NaFeO6I (No. 149), (11-20) slab, thickness t = 10.0 Å by vdW-DF2 (remark: doubtful: it includes the strain energy of another functional's geometry) => surface energy γ 0.84 J m-2
CaAg6In6 (C2/m) by r²SCAN => unit-cell edge length a 11.38 Å, b lattice parameter 9.663 Å, length of lattice vector c 5.789 Å